Simulation summary

Task: estimate the WC result for cubic BaNbO3 (+2% isotropic strain within the (110) plane).
Answer: density of states within about 0.2 eV of the Fermi energy 0.261 states/eV per atom

Task: estimate the vdW-DF2 result for Ti2WAl2 [P4/mbm].
Answer: density of states within about 0.2 eV of the Fermi energy 0.757 states/eV per atom

Q: What does DFT (LDA) give for CrRu2Ir6 [C2/m]?
A: The density of states within about 0.2 eV of the Fermi energy is 0.918 states/eV per atom.

Q: What does AM05 give for ZnAl2GeO6 [P-6m2]?
A: The density of states within about 0.2 eV of the Fermi energy is 0.071 states/eV per atom.

Q: What does hybrid DFT (HSE06) give for CaMnAl6 [P4/mmm]?
A: The density of states within about 0.2 eV of the Fermi energy is 0.292 states/eV per atom and the largest local spin magnetic moment μ_spin is 3.807 μ_B.

Q: What does DFT (PBEsol) give for RhAgRu6 [P2/m]?
A: The density of states within about 0.2 eV of the Fermi energy is 1.055 states/eV per atom, the arithmetic mean of the Voigt and Reuss shear moduli is 158.0 GPa, the VRH-averaged elastic modulus E is 401.0 GPa, the Poisson's ratio from the Hill-averaged bulk and shear moduli is 0.269, the longitudinal sound speed in the polycrystalline material is 6.367 km s⁻¹ and the transverse acoustic velocity vT in polycrystalline form is 3.579 km s⁻¹.

Task: estimate the DFT (r2SCAN) result for YScTi4Co2 [Pm] (at 10 GPa) (remark: doubtful: the average over energy may be far from the value at the Fermi level itself, and can even change the other way).
Answer: density of states within about 0.2 eV of the Fermi energy 1.119 states/eV per atom

Q: What does DFT (PBEsol) give for La2TiZnAs2O2 [P-4m2] (uniaxial strain ε = +1.5% along [100])?
A: The density of states within about 0.2 eV of the Fermi energy is 0.535 states/eV per atom, the energy relative to the unstrained structure is 1.718 meV/atom and the σ (uniaxial, tension positive) is 1.911 GPa.

Task: estimate the PBEsol+SOC result for La3Si2C2 [I4/mmm].
Answer: density of states within about 0.2 eV of the Fermi energy 0.702 states/eV per atom

Task: estimate the DFT (PBEsol) result for TiNiAl4 [F222].
Answer: density of states within about 0.2 eV of the Fermi energy 0.812 states/eV per atom

Task: estimate the DFT (LDA) result for CoNi2In [I-4m2].
Answer: density of states within about 0.2 eV of the Fermi energy 1.420 states/eV per atom, ⟨vF⟩ 1.763 10⁵ m/s, spin polarisation in the vicinity of the Fermi level -69.50 % and largest local spin magnetic moment μ_spin 1.212 μ_B

Task: estimate the hybrid DFT (HSE06) result for TaNb3Pt2Si4 [Cm].
Answer: density of states within about 0.2 eV of the Fermi energy 0.261 states/eV per atom

Task: estimate the DFT (LDA) result for Ir7Sn [Fm-3m] (remark: doubtful).
Answer: density of states within about 0.2 eV of the Fermi energy 0.758 states/eV per atom

Q: What does hybrid DFT (HSE06) give for DyFe3B2 [P6/mmm] (shear strain of +6.75% between the [11-20] and [0001] directions)?
A: The density of states within about 0.2 eV of the Fermi energy is 0.273 states/eV per atom, the spin polarisation in the vicinity of the Fermi level is 21.86 % and the largest local spin magnetic moment μ_spin is 4.811 μ_B.

Task: estimate the DFT (r2SCAN) result for Ta8Co [I4/mmm] (-3% (001) biaxial strain, out-of-plane dimension fixed).
Answer: density of states within about 0.2 eV of the Fermi energy 0.735 states/eV per atom and mean in-plane stress σ∥ (positive = tensile) -16.21 GPa

Q: What does vdW-DF-C09 give for TaNbRu2Cu4 [Pmm2] (uniaxial strain ε = +2% along [001])?
A: The density of states within about 0.2 eV of the Fermi energy is 0.696 states/eV per atom.

Task: estimate the DFT (LDA) result for Ga2B2N3As [P3m1].
Answer: density of states within about 0.2 eV of the Fermi energy 0.226 states/eV per atom

Q: What does AM05 give for Sc2NiGa2 [Amm2]?
A: The density of states within about 0.2 eV of the Fermi energy is 0.671 states/eV per atom.

Task: estimate the hybrid DFT (HSE06) result for TiRh3 [P6_3/mmc].
Answer: density of states within about 0.2 eV of the Fermi energy 0.551 states/eV per atom

Task: estimate the DFT (PBEsol) result for AuCu2GeTe4 [I-42m] (+1% isotropic strain within the (001) plane).
Answer: density of states within about 0.2 eV of the Fermi energy 0.449 states/eV per atom, energy relative to the unstrained structure 0.941 meV/atom and mean in-plane stress σ∥ (positive = tensile) 0.544 GPa

Q: What does hybrid DFT (HSE06) give for In2AgSb [Amm2]?
A: The density of states within about 0.2 eV of the Fermi energy is 0.298 states/eV per atom and the ⟨vF⟩ is 8.198 10⁵ m/s.

Q: What does r2SCAN+rVV10 give for Ge2Te3 [P-31m] (uniaxial strain ε = +0.5% along [0001])?
A: The density of states within about 0.2 eV of the Fermi energy is 0.363 states/eV per atom, the energy relative to the unstrained structure is 0.061 meV/atom and the σ (uniaxial, tension positive) is 0.136 GPa.

Q: What does DFT (r2SCAN) give for Hf5ZrC2 [C2]?
A: The density of states within about 0.2 eV of the Fermi energy is 0.635 states/eV per atom.

Q: What does DFT (r2SCAN) give for CsCl-type iron monosilicide (-1.5% axial strain along [001] at fixed cross-section)?
A: The density of states within about 0.2 eV of the Fermi energy is 0.255 states/eV per atom, the energy relative to the unstrained structure is 3.803 meV/atom and the σ (uniaxial, tension positive) is -8.207 GPa.

Q: What does hybrid DFT (HSE06) give for Hf3Cu4SiGe [P-6]?
A: The density of states within about 0.2 eV of the Fermi energy is 0.240 states/eV per atom.

Q: What does MN15-L give for HfZrCo4 [F-43m]?
A: The density of states within about 0.2 eV of the Fermi energy is 1.218 states/eV per atom.

Task: estimate the AM05 result for TiAg [Pm-3m] (using the TiRu cell parameters).
Answer: density of states within about 0.2 eV of the Fermi energy 1.508 states/eV per atom, ⟨vF⟩ 2.727 10⁵ m/s, spin polarisation in the vicinity of the Fermi level 6.20 %, C11 218.8 GPa, C12 263.9 GPa and C44 94.77 GPa

Q: What does DFT (r2SCAN) give for ZnRhTe [F-43m] (+2.4% biaxial strain in the (110) plane, other dimensions held)?
A: The density of states within about 0.2 eV of the Fermi energy is 0.482 states/eV per atom, the ⟨vF⟩ is 6.114 10⁵ m/s, the energy relative to the unstrained structure is 15.52 meV/atom and the mean in-plane stress σ∥ (positive = tensile) is 5.222 GPa.

Task: estimate the SCAN+rVV10 result for dihafnium sulfide [P6_3/mmc] (-2.4% axial strain along [1-100] at fixed cross-section) (remark: doubtful).
Answer: density of states within about 0.2 eV of the Fermi energy 0.450 states/eV per atom

Q: What does HLE17 give for Ni4Al3 [I4/mmm]?
A: The density of states within about 0.2 eV of the Fermi energy is 0.489 states/eV per atom.

Q: What does vdW-DF-cx give for Ta2W3N5 [Amm2] (+2% biaxial strain in the (001) plane)?
A: The density of states within about 0.2 eV of the Fermi energy is 0.429 states/eV per atom.

Q: What does LAK give for MnBi2FeO6 [R-3]?
A: The density of states within about 0.2 eV of the Fermi energy is 0.303 states/eV per atom, the spin polarisation in the vicinity of the Fermi level is -34.46 % and the largest local spin magnetic moment μ_spin is 3.698 μ_B.